Calculated properties

bare Ru(0001) surface, bis(cyclopentadienyl)nickel adsorbed on a full inhibitor layer of (dimethylamino)trimethylsilane (bound by SiMe3(NMe2) → SiC5H14N* + ½ H2; 1.9 per nm²), less one molecule per cell,, cell footprint 1.57 nm² | r²SCAN+rVV10 | nearest-neighbour distance from the molecule's C to surface Ru 2.16 Å | nearest-neighbour distance from the molecule's Ni to surface Ru 2.38 Å | precursor Ni height above the top non-hydrogen atom of the undisturbed layer -2.7 Å | q_Bader of the adsorbed molecule -0.98 e